| crystal | symmetry | system | theory | WF [eV] |
|---|---|---|---|---|
| Pt3Ge2(130) | Cmcm | - | r²SCAN | 5.00 |
| Pd20Sb7 | R-3 | (11-20) surface | r²SCAN+rVV10 | 4.72 |
| Rh5CdGa4 | P4/mmm | (111) surface | r²SCAN | 4.67 |
| Ni2Si3(10-10) | P63/mmc | no spin | r²SCAN | 4.89 |
| Nd2CdSb4 | P-4m2 | (110) surface | r²SCAN+rVV10 | 4.47 |
| ScZr5N4(11-1) | C2/m | - | r²SCAN | 2.94 |
| BaCu4As2(11-20) | R-3m | - | PBEsol | 3.62 |
| Fe3AlSi2(102) | P4/mmm | no spin | r²SCAN | 4.48 |
| Zr5N2 | C2/c | (71-1) surface | r²SCAN | 3.18 |
| BaMg4Si3(101) | P4/mmm | - | PBEsol | 2.47 |
| hexagonal Sb2Te(01-13) | - | - | rev-vdW-DF2 | 4.47 |
| Sc3CuSi2(013) | Pnma | - | r²SCAN+rVV10 | 4.06 |
| YHf3Ir2 | Fd-3m | (110) surface | r²SCAN | 3.61 |
| HfGeTe | P4/nmm | (001) surface | r²SCAN+rVV10 | 4.71 |
| Sr2PdSn6(11-21) | P-3m1 | - | r²SCAN | 3.60 |
| Fe6Co(11-20) | R-3m | - | r²SCAN | 4.92 |